DFT results

amorphous oxide of In and Zn in the atomic ratio 2:1, O atom (bonded to 2 In and 2 Zn; 3.21 Å from the defect) at interstitial H (charge +1; as a hydroxyl; nearest metals In at 2.6 Å, In at 2.7 Å, In at 2.7 Å, Zn at 2.8 Å and In at 2.9 Å); HSE06 on r2SCAN geometries (remark: such values missed their lab check; a learned potential made the glass; includes a lasting rearrangement of the glass); ¹⁷O C_Q: 4.42 MHz
fivefold-coordinated site on GaF3(01-12), ligand transfer F* + AlH(CH3)2 → H* + AlF(CH3)2, which hands H to a top Ga atom (originally bonded to 5 F), 2.01 nm² cell; r2SCAN+rVV10 (remark: this method missed its lab check on barriers; a barrierless path may exist; a higher saddle may lie on the way; a lower path may exist; the saddle covers only a later part of the step; the saddle covers only part of the step; the saddle may be that of another motion); reverse barrier height referenced to the adsorbed products: 0.45 eV
Nb_n (n = 2) on bare rutile-phase TiO2(110), lowest form found, unreacted with the surface; HSE06+D3(BJ)//r2SCAN+rVV10 (remark: the same calculation in r2SCAN+rVV10 missed its lab check; rests on an intact structure that is metastable against reacting with the surface; the program warned about an electronic state; its magnetic state differs between methods; depends on the slab's thickness); energy per atom to break the cluster up completely into isolated adatoms on the surface: 0.70 eV; energy to remove one atom from the cluster as an isolated adatom: 1.40 eV; cohesive energy per atom of the adsorbed cluster, including its bonding to the surface, vs. free atoms (positive = bound): 4.88 eV
In-Ga-Zn oxide (amorphous, 1:4:1 metal atomic ratio), nearest metal to an H on metal at an O vacancy holding one H (charge -1; with two electrons trapped on metals); r2SCAN ΔSCF (remark: not checked against measurements; a learned potential made the glass; some sites may ionize in a larger cell; some sites include a lasting rearrangement of the glass; most sites are probably less stable than at charge +1); site-to-site variation (1σ) in the Ga 2p core-level shift across the 19 sites where the atom in question is Ga: 0.30 eV; site-to-site variation (1σ) in the Zn 2p core-level shift across the 6 sites where the atom in question is Zn: 0.40 eV
c-silicon, pair made of the lithium interstitial and gold at a substitutional site (Li(i)–Au(Si)), charge -1, spin 1/2, about C1 symmetry, nucleus: Si with 4 Si at 2.36 to 2.37 Å, 5.85 Å from the atom with the most spin; HSE06 hybrid DFT; net unpaired spin inside the atomic Voronoi polyhedron: 0.036 electrons; net s-electron spin within the atom's projector augmented-wave sphere: 0.003 electrons; atomic p spin population ρp (PAW sphere): 0.010 electrons; atomic d spin population ρd (PAW sphere): 0.002 electrons
insertion Ta(CH3)3Cl2(g) + SiCl2(g) → Ta(SiCl3)(CH3)3Cl(g); ωB97X-D3(BJ); internuclear distance R(Ta-Cl) of the ruptured bond in the reaction product: 3.98 Å; residual Ta···Cl Mayer bond order in the product after cleavage of that bond: 0.03; length of the newly formed Ta–Si bond in the product: 2.67 Å; Mayer bond order (MBO) of the newly formed Ta–Si bond in the product: 0.83; length of the newly formed Si–Cl bond in the product: 2.07 Å; Mayer bond order (MBO) of the newly formed Si–Cl bond in the product: 1.13
amorphous oxide of Ga and Zn in the atomic ratio 1:1, Zn atom (with a share of the trapped electrons; neighbours O at 1.92, 2.06 and 2.10 Å; nearest metal Zn at 2.40 Å; 2.42 Å from the defect) at an O vacancy holding one H (charge -1; as H on metal; the missing O was bonded to 2 Ga and 2 Zn; nearest metals Ga at 1.7 Å, Zn at 2.1 Å, Ga at 2.3 Å, Zn at 2.4 Å and Zn at 2.8 Å); HSE06 on r2SCAN geometries (remark: such values missed their lab check; a learned potential made the glass; it may ionize in a larger cell; metals trap two of the electrons); ⁶⁷Zn quadrupole coupling constant (C_Q): -22.1 MHz; EFG tensor asymmetry: 0.32
a Ga vacancy near the interface of pseudomorphic Al0.5Ga0.5N on GaN(0001), 1.6 Å into the Al0.5Ga0.5N from interface 1, the Ga face, (0001), of GaN against Al0.5Ga0.5N, at a site bonded to 4 N; TASK (remark: one site in one model; a broken-symmetry spin state; the same calculation in HSE06 missed its lab check); effective electron correlation energy, U_eff, of the defect in charge state 0: 0.87 eV